{"compound": "Al(Me-amd)I adsorbed on Al-terminated θ-CuAl2(001)", "system": "Me-amd: N,N'-dimethylacetamidinate", "method": "rev-vdW-DF2", "shortest Al(adsorbate)–Al(surface) bond length [angstrom]": 2.58, "minimum bond length from adsorbed-species nitrogen to surface aluminum [angstrom]": 1.98, "minimum bond length from adsorbed-species carbon to surface aluminum [angstrom]": 2.11, "Al–N bond length in the adsorbate [angstrom]": 1.97, "d_max(C-N) within the adsorbate [angstrom]": 1.54, "Al–C bond length in the adsorbate [angstrom]": 2.55}
{"compound": "Al(N(CH3)2)Cp adsorbed on Al/Sc-terminated Al3Sc(111)", "method": "rev-vdW-DF2", "shortest Al(adsorbate)–Al(surface) bond length [angstrom]": 2.66, "minimum bond length from adsorbed-species aluminum to surface scandium [angstrom]": 3.18, "minimum bond length from adsorbed-species nitrogen to surface aluminum [angstrom]": 2.09, "minimum bond length from adsorbed-species carbon to surface scandium [angstrom]": 2.79, "Al–N bond length in the adsorbate [angstrom]": 1.97, "C–N bond length in the adsorbate [angstrom]": 1.48}